DFT results

formula; symmetry; theory; mean atomic volume [Å3/atom]
Gd4Ni3Ru3Ga2; C2/m; r2SCAN; 17.0